[rev-vdW-DF2] Mo(C6H6)2 on a (2×2)-O overlayer at hcp hollows on Ru(0001), θ_O = 1/4 ML, molecular adsorbate, areal density 0.99 nm⁻² (remark: not checked against measurements; partly dissociated, with a bond stretched by over 18%; at best metastable, as a reacted form is lower in r2SCAN+rVV10; a bond of the surface opens): Ead (negative values indicate attraction to the surface) = -1.69 eV